Simulation summary

[GGA-PBEsol] ZrO₂ (polar orthorhombic, Pca2_1) co-doped with La on 3.12% and Y on 3.12% of cation sites, with charge-compensating vacancies on 1.56% of the O sublattice, σ = 0, Zr₃₀LaYO₆₃ SQS (one configuration), homogeneous P reversal through P4_2/nmc (remark: not checked against measurements): switching barrier = 34.6 meV per formula unit, energy of the reversed state relative to the start, with the dopants left in place = 23.4 meV per formula unit, spontaneous polarization (half the charge switched along c) = 48.1 μC/cm²
[GGA-PBEsol] W self-diffusion along the Σ3 (111)[1-10] symmetric tilt grain boundary in bcc W (remark: the same calculation in r2SCAN missed its lab check): activation energy including any defect formation (along [1-10]) = 2.12 eV, activation energy including any defect formation (along [11-2]) = 2.12 eV, activation energy in the easiest direction minus the bulk's = -3.03 eV